Y3AuO (Cmcm, no. 63) by r2SCAN -> (ρλ)_max (worst transport axis) 67.6 ×10⁻¹⁶ Ω m²
Ba2CaIn2Bi4 (C2/m, no. 12) by HSE06 -> calculated band gap with SOC 0.00 eV
TaF5 (C2/m, no. 12) by HSE06 -> calculated energy band gap 7.83 eV
YPdPtZn (R3m) by r2SCAN -> CIELAB lightness 78, a* value 2, b* value 4, CIE 1976 a,b chroma 5
Sc2HfCuAu2Zn3 (Amm2, no. 38) by r2SCAN -> average Bader volume of Sc 11.1 Å3, average Bader volume of Hf 14.5 Å3, average Bader volume of Cu 16.6 Å3, average Bader volume of Au 26.3 Å3, average Bader volume of Zn 16.5 Å3
Ac(OH)2Br (P21/m, no. 11) by r2SCAN shifted to the HSE06 gap -> index of refraction at 589 nm approximately perpendicular to the bc-plane 1.85, n (E ∥ b, λ = 589 nm) 1.87, refractive index (589 nm, 7° from c) 1.88
V2Fe5SiB2 (P4/mbm, no. 127) by r2SCAN -> compression modulus 292 GPa
BiCuW2O8 (P-1) by r2SCAN -> pressure coefficient of the band gap dE_g/dP -36.7 meV/GPa, calculated ∂E_g/∂(ln V) 2.93 eV, calculated slope of the minimum direct gap vs. ln(V/V_0) 1.95 eV, bulk modulus (K) 79.8 GPa
LiTlZn2O4 (I-42m) by r2SCAN -> nearest-neighbour bond length d(Li–O) 1.98 angstrom, nearest-neighbour bond length d(Zn–O) 1.98 angstrom, nearest-neighbour bond length d(Tl–O) 2.16 angstrom
Ni2Rh2GeSi (Pmc21, no. 26) by r2SCAN -> average interband contribution to Im(ε) in the 800–2500 nm range 33
Ti3Fe2Ag (P4/mmm, no. 123) by r2SCAN -> ε_1 at 633 nm -2.3, Im(ε) at 633 nm 21
Pd12Bi3Sb (P4/mmm, no. 123) by r2SCAN -> DOS at the Fermi level (SOC included) 0.81 per eV per atom
La4N2Te2S (C2/m) by r2SCAN+SOC -> VB spin splitting 0.00 meV, linear spin-splitting coefficient for holes 0.00 eV Å, spin-splitting energy ΔE (CB) 0.00 meV, CB spin-splitting coefficient α 0.00 eV Å
Ba5Al5Bi (P-6m2, no. 187) by r2SCAN -> Ba-5d N(E_F) per eV per Ba atom 0.25, Al-3p N(E_F) per eV per Al atom 0.13, Bi-6s N(E_F) per eV per Bi atom 0.006, Bi-6p N(E_F) per eV per Bi atom 0.025
Co3Ni3Pt (P63/m, no. 176) by r2SCAN -> DOS at the Fermi level (SOC included) 0.89 per eV per atom, binding energy per atom relative to free atoms (SOC included) 4.70 eV per atom
Y2Ir3Ge5 (Ibam) by r2SCAN -> average Bader volume of Y 15.3 Å3, average Bader volume of Ir 22.5 Å3, average Bader volume of Ge 16.3 Å3
CsCuSe4 (P212121, no. 19) by r2SCAN+rVV10 -> compression modulus 19 GPa
C8H7CuIN3 (P-1, no. 2) by r2SCAN+rVV10 -> nearest-neighbour bond length d(N–H) 1.02 angstrom, nearest-neighbour bond length d(C–H) 1.08 angstrom, nearest-neighbour bond length d(C–N) 1.34 angstrom, first-neighbor distance r(C–C) 1.37 angstrom, nearest-neighbour bond length d(Cu–N) 1.94 angstrom, nearest-neighbour bond length d(H–I) 2.57 angstrom
K2Dy4Cu4S9 (C2/m, no. 12) by r2SCAN -> E(VB) − E(VB−1) 0.01 eV
C5H3N3 (P212121, no. 19) by r2SCAN+SOC -> VB spin splitting 0.00 meV, spin-splitting energy ΔE (CB) 0.00 meV
C13H15ClINO2 (P-1, no. 2) by r2SCAN+rVV10 -> average C Bader charge 0.04 e, average H Bader charge 0.26 e, average O Bader charge -1.26 e, average N Bader charge -1.39 e, average I Bader charge 0.14 e, average Cl Bader charge -0.76 e
BaPtZn2Sn (I4mm, no. 107) by r2SCAN -> imaginary part of the interband dielectric function at 0.5 eV 17, imaginary part of the interband dielectric function at 0.75 eV 31, imaginary part of the interband dielectric function at 1 eV 31, imaginary part of the interband dielectric function at 1.25 eV 36, imaginary part of the interband dielectric function at 1.5 eV 27, imaginary part of the interband dielectric function at 2 eV 23
La2CuIn (Fm-3m, no. 225) by r2SCAN -> net spin moment 0.06 μB/atom
SrZn2Al (Cmcm) by r2SCAN -> CIELAB lightness 78, a* value 1, b* value -5, CIE 1976 a,b chroma 5